Calculated properties

Q: What does r2SCAN give for ZnNi9Ti2 (space group P4/mmm)?
A: The formation energy is -0.35 eV atom⁻¹.

Task: estimate the r2SCAN result for AuAg3Pd2 (space group Cmmm).
Answer: formation energy -0.10 eV atom⁻¹

Q: What does r2SCAN give for Ga2Zn6Ag3 (space group C2/m)?
A: The formation energy is 0.06 eV atom⁻¹.

Task: estimate the r2SCAN result for K2UMoO12I2 (space group P21/c).
Answer: formation energy -1.76 eV atom⁻¹

Task: estimate the r2SCAN result for CuZnF6 (space group P-31c).
Answer: formation energy -1.76 eV atom⁻¹

Task: estimate the r2SCAN result for Zr6FeZn (space group C2/m).
Answer: formation energy -0.01 eV atom⁻¹

Task: estimate the r2SCAN result for paracelsian (Al2BaSi2O8).
Answer: formation energy -3.28 eV atom⁻¹
Experiment gives Al2BaSi2O8 (phase not stated) a formation enthalpy of -4222.1 kJ/mol, or -3.3661 eV/atom (298 K).

Q: What does r2SCAN give for Ru10Ta3Sc3B4 (space group Amm2)?
A: The formation energy is -0.64 eV atom⁻¹.